ωB97M-V//ωB97X-D3(BJ) predicts that gaseous TeMe(NiPr2) (name: (diisopropylamido)(methyl)tellurium) has a Te 5p share of the orbital emptied by vertical ionization of 93 % and a root-mean-square radius of the orbital emptied by vertical ionization of 1.7 Å.